Calculated properties

GeSb4Se7 in P-3m1, +1% uniaxial strain parallel to [1-100] by r2SCAN+rVV10 -> mean transverse strain ε_trans -0.314 %
Ni2AuSn in F-43m by r2SCAN -> mass density 12.14 g/cm³, mean distance to the closest neighbouring atom 2.680 Å, cell length a 6.188 Å, average of the 8 shortest interatomic distances from the Au site 2.680 Å
Na2HfCl4Br2 in C2/m by LDA (remark: doubtful: it includes the strain energy of another functional's geometry) -> formation energy per atom -1.87 eV/atom
CaBaP2Te3Se3 in P1 by GLLB-SC -> mh* (harmonic average over directions) 0.615 mₑ
SnSi8C in R3m by r2SCAN -> elastic-constant Debye temperature TD 523.2 K
CO2 in P42/mnm by LDA (remark: doubtful) -> mh* (harmonic average over directions) 2.793 mₑ
CoPd5 in Cmmm, under an applied pressure of 7.5 GPa by optB88-vdW+SOC -> DOS near EF (about ±0.2 eV) 1.410 states/eV per atom, largest local magnetic moment (spin contribution) 2.042 μB, largest absolute orbital contribution to an atom's magnetic moment 0.122 μB
PuRu3B2 in P6/mmm by PBEsol+SOC -> theoretical bandgap energy 0.00 eV